Simulation summary

Compound & Space group & Case & Theory & Result \\
\hline
Y2O2Te & I4/mmm & at a pressure of 10 GPa & r2SCAN & lowest ω_opt(Γ) (< 0 if imaginary) 102.8 1/cm; average κL at 300 K 13.93 W/m·K; phonon thermal conductivity perpendicular to the c-axis at 300 K 16.70 W/m·K; orientation-averaged phonon thermal conductivity at 300 K for isotopically pure material 14.42 W/m·K \\
rutile SnO2 & P42/mnm & +1.2% biaxial strain in the (110) plane & PBEsol & strain energy 5.168 meV per atom; avg. in-plane stress (+ = tension) 5.715 GPa \\